DFT results

* Sc7Se6S (R-3): r2SCAN density ρ 4.85 g/cm³, formation energy with respect to competing phases 25 meV atom⁻¹, density of states at the Fermi level 0.39 per eV per atom
* Sr2BiBr (R-3m): HSE06 calculated minimum direct band gap 1.14 eV
* NaLi2CuH4 (I-42m): HSE06 heat of formation -0.3 eV atom⁻¹
* LiVO3 (R3c), (11-20) surface: PBEsol γ_surf 0.8 J/m2
* Zn3Ti4Mo3O20 (P2/c): r²SCANh heat of formation -2.5 eV atom⁻¹
* Ca2MgN2 (P21/c), (100) slab: r2SCAN γ_surf 0.7 J/m2
* chromium niobate (CrNbO4) (I41md), temperature: 600: r²SCAN+U r2SCAN+U BTE 4ph share of heat-carrying phonon scattering at T = 600 K 14.7 %, mean free path at which the normalized cumulative κph reaches 0.5 at 600 K in r²SCAN+U BTE calculations 13.3 nm
* In4O5(NO3)2 (C2/c): r²SCAN+rVV10 bulk modulus B0 35 GPa
* ScNiAs (F-43m), temperature: 300, bands: hse06, carriers: holes, doping: 19: r²SCAN's bands fitted to HSE06's (with spin-orbit coupling) input bandgap (HSE06+SOC) 0.68 eV
* BeCl2 (P42/nmc): r²SCAN+rVV10 density ρ 2.21 g/cm³, formation energy with respect to competing phases 14 meV atom⁻¹, cohesive energy (E_coh) 3.86 eV atom⁻¹ [measured: BeCl2 (orthorhombic, Ibam): density 1.9 g/cm³ (298 K); BeCl2 (phase not stated): cohesive energy 258.9 kcal/mol]
* InSbTe3 (R3m): r²SCAN+rVV10 density ρ 6.40 g/cm³, formation energy with respect to competing phases 15 meV atom⁻¹, cohesive energy (E_coh) 2.85 eV atom⁻¹
* K2OsF6 (P-3m1): r²SCAN+rVV10 volume 14 Å^3/atom